First-principles data

## Rb2TeBrCl5 (Cm)
HSE06 results
remark: doubtful: it includes the strain energy of another functional's geometry
energy of mixing from Rb2TeBr6 and Rb2TeCl6 in the I4/m structure: 1.912 meV/atom